Simulation summary

the reaction Si2H6* + I* → SiH3SiH2* + HI* on Si-terminated ZrSi2(021) (axes c < a < b)
functional: r²SCAN+rVV10//rev-vdW-DF2
remark: not checked against measurements; a pose with a barely broken bond is lower
reaction energy (each species adsorbed separately): 0.64 eV

sinoite (disilicon dinitride oxide), B replacing Si (B_Si), minimum-energy configuration at every charge state
functional: HSE06 hybrid DFT
remark: not checked against measurements
transition level above valence band (+1/0): 0.26 eV
pressure coefficient of the transition level's height above the valence band (+1/0): 10 meV/GPa
pressure coefficient of the transition level's depth below the conduction band (+1/0): 48 meV/GPa

Gd-doped polar orthorhombic ZrO2 (Pca2₁) with Gd on 6.25% of cation sites and charge-compensating vacancies on 1.56% of O sites, film orientation (001), +1% biaxial strain, Zr30Gd2O63 simulation cell, one quasi-random structure
functional: DFT-LDA
remark: not checked against measurements
lattice constant a: 5.268 Å
lattice constant b: 5.093 Å
lattice constant c: 5.038 Å

Si(100)-(2×1):H with one H per dimer atom, Si2Cl6 adsorbed, at a gas pressure of 10 Pa, in a 1.18 nm² simulation cell
functional: transition-state theory on ωB97M-V//r²SCAN+rVV10
remark: not checked against measurements
log10 of the equilibrium fractional coverage by the intact molecule, ignoring reactions (250 °C): -7.9